When SrAu3Ge (P4/nmm) is calculated with r²SCAN, the net moment is 0.0 μB/atom.